Calculated properties

## diamond-cubic Ge, Cu<sub>Ge</sub> defect, at the measured lattice, charge -2, spin 1/2, about Cs symmetry, nucleus: Ge with 4 Ge at 2.45 to 2.47 Å, 5.95 Å from the atom with the most spin, mean of 2 alike
DD-PBE0 on HSE06 geometries results
remark: probably depends on the cell's size; sensitive to the k-mesh
spin-up minus spin-down electron count in the atom's Voronoi cell: 0.035 electrons